First-principles data

| Crystal | Symmetry | Functional | Maximum zone-centre vibrational frequency of the computational cell [1/cm] | YSi–YGe mixing energy (Cmcm endmembers as reference) [meV per atom] |
|---|---|---|---|---|
| monoclinic Y4Si3Ge | #8 | PET-OMat-S (machine-learned potential) | 321.2 | 6.377 |